Relaxed structures from a DFT study of the etch step (*Ge)GeBr3 → *GeBr + GeBr2(g) (GeBr2 leaving) on Ge(111), with one H on each top Ge atom

They can include metastable forms, forms that only their symmetry keeps from distorting, and reference structures, such as a clean host or a free molecule. Many lattices were held, and may come from another functional. Learned potentials proposed many of the starting structures, and made any amorphous part.

A slab (3 Br, 55 Ge and 17 H atoms), relaxed in r2SCAN+rVV10 with the first 27 atoms held:
75
Lattice="11.9997 0 0 -5.9999 10.3921 0 0 0 27.5" pbc="T T F"
H 0 0 6
H 4 0 6
H 8 0 6
H -2 3.464 6
H 2 3.464 6
H 6 3.464 6
H -4 6.928 6
H 0 6.928 6
H 4 6.928 6
Ge 0 0 7.541
Ge 4 0 7.541
Ge 8 0 7.541
Ge -2 3.464 7.541
Ge 2 3.464 7.541
Ge 6 3.464 7.541
Ge -4 6.928 7.541
Ge 0 6.928 7.541
Ge 4 6.928 7.541
Ge 0 2.309 8.358
Ge 4 2.309 8.358
Ge 8 2.309 8.358
Ge -2 5.773 8.358
Ge 2 5.773 8.358
Ge 6 5.773 8.358
Ge -4 9.237 8.358
Ge 0 9.237 8.358
Ge 4 9.237 8.358
Ge -0.001 2.31 10.788
Ge 4 2.31 10.796
Ge 7.999 2.309 10.789
Ge -2.002 5.774 10.788
Ge 2.003 5.776 10.802
Ge 5.997 5.772 10.804
Ge -4.003 9.237 10.794
Ge 0.003 9.236 10.794
Ge 4 9.232 10.802
Ge 2 1.154 11.603
Ge 6 1.154 11.603
Ge 10.001 1.153 11.601
Ge -0.001 4.618 11.6
Ge 3.999 4.62 11.639
Ge 8.003 4.616 11.605
Ge -1.999 8.084 11.6
Ge 2.003 8.081 11.639
Ge 5.999 8.078 11.636
Ge 5.997 1.149 14.038
Ge 2 1.152 14.039
Ge 10 1.155 14.038
Ge -0.006 4.617 14.035
Ge 8.008 4.612 14.042
Ge -1.996 8.088 14.034
Ge 3.997 4.578 14.101
Ge 1.98 8.093 14.102
Ge 6.034 8.093 14.098
Ge 0.001 0.023 14.85
Ge 4 -0.001 14.836
Ge 8.001 0.025 14.849
Ge 6.028 3.445 14.848
Ge -1.994 3.457 14.833
Ge -3.965 6.91 14.846
Ge -0.022 6.913 14.846
Ge 4.007 6.92 14.815
Ge 1.969 3.447 14.851
H 0.009 0.075 16.393
H 7.989 0.08 16.391
H -1.979 3.448 16.38
H 1.925 3.413 16.394
H 6.073 3.415 16.391
H -3.908 6.888 16.389
H -0.074 6.892 16.389
H -1.992 10.387 16.384
Ge 4.009 6.921 17.292
Br 3.993 4.798 18.232
Br 2.176 8.001 18.223
Br 5.863 7.968 18.221

A slab (3 Br, 55 Ge and 17 H atoms), relaxed in r2SCAN+rVV10 with the first 27 atoms held:
75
Lattice="11.9997 0 0 -5.9999 10.3921 0 0 0 27.5" pbc="T T F"
H 0 0 6
H 4 0 6
H 8 0 6
H -2 3.464 6
H 2 3.464 6
H 6 3.464 6
H -4 6.928 6
H 0 6.928 6
H 4 6.928 6
Ge 0 0 7.541
Ge 4 0 7.541
Ge 8 0 7.541
Ge -2 3.464 7.541
Ge 2 3.464 7.541
Ge 6 3.464 7.541
Ge -4 6.928 7.541
Ge 0 6.928 7.541
Ge 4 6.928 7.541
Ge 0 2.309 8.358
Ge 4 2.309 8.358
Ge 8 2.309 8.358
Ge -2 5.773 8.358
Ge 2 5.773 8.358
Ge 6 5.773 8.358
Ge -4 9.237 8.358
Ge 0 9.237 8.358
Ge 4 9.237 8.358
Ge 0.001 2.309 10.795
Ge 4 2.305 10.799
Ge 8.002 2.308 10.795
Ge -1.999 5.776 10.792
Ge 2.004 5.767 10.797
Ge 6.002 5.767 10.8
Ge -3.993 9.241 10.795
Ge -0.007 9.239 10.79
Ge 4.002 9.239 10.794
Ge 2 1.155 11.622
Ge 6.003 1.151 11.613
Ge 10.003 1.154 11.616
Ge 0 4.618 11.609
Ge 4.004 4.614 11.635
Ge 8.008 4.617 11.612
Ge -1.999 8.081 11.621
Ge 1.997 8.082 11.594
Ge 6.006 8.081 11.604
Ge 0.002 4.616 14.049
Ge 1.966 8.096 14.037
Ge 6 1.139 14.053
Ge 2 1.153 14.067
Ge 10.001 1.151 14.059
Ge 4.004 4.566 14.095
Ge 8.009 4.613 14.052
Ge -1.999 8.085 14.066
Ge 6.036 8.098 14.053
Ge 4 6.928 14.718
Ge 6.034 3.44 14.85
Ge -1.992 3.46 14.846
Ge 0 0.004 14.862
Ge 4 0 14.86
Ge 8.004 -0.001 14.854
Ge 1.98 3.454 14.872
Ge -3.989 6.914 14.856
Ge -0.005 6.917 14.853
H 4.014 0.004 16.407
H 6.077 3.408 16.392
H -1.98 3.453 16.393
H 1.962 3.453 16.416
H 0.008 6.927 16.4
H 8.002 6.915 16.403
H 1.995 10.376 16.4
H 6.003 10.382 16.409
Br 3.887 7.121 17.119
Ge 5.672 5.375 18.505
Br 4.116 3.565 18.649
Br 5.167 6.525 20.503
